Crystal & System & Theory & Remark & Result \\
\hline
Ru(0001), with a quarter layer of O in hcp hollows (2×2) & surface Ru atom (bonded to 9 Ru, and to Cl of the adsorbate; 1.2 Å below the adsorbate-free surface's top heavy atom; one of 2 alike) beside the adsorbed product of the step TiCl4 → TiCl3* + Cl*, coverage 0.99 per nm² & RPBE ΔSCF on r2SCAN+rVV10 geometries & its lab check passed, but had no case like this; the product may have lower forms & Ru 3d5/2 binding energy (referenced to the Fermi level, calibrated to one measured line) 279.65 eV; ruthenium 3d5/2 core-electron binding energy shift (ΔCEBE) from the same level in the substrate -0.35 eV \\
clean RuAl(110) & surface Ru atom (bonded to 6 Al and 4 Ru, and to C of the adsorbate; 0.1 Å above the adsorbate-free surface's top heavy atom; one of 2 alike) beside intact adsorbed RuCp2, adsorbed at a surface density of 1.00 × 10¹⁴ per cm² & RPBE ΔSCF on r2SCAN+rVV10 geometries & its lab check passed, but had no case like this; its calibration, in a metal, may not carry over; at best metastable, as a reacted form is lower & Ru 3d5/2 binding energy (referenced to the Fermi level, calibrated to one measured line) 278.68 eV \\